Computed values

compound & space group & functional & D(E) averaged from about 0.2 eV below to about 0.2 eV above EF [states/eV per atom] & average vF [10⁵ m/s] \\
\hline
cobalt(II) selenide & No. 194 & PW91 & 0.908 & 3.224 \\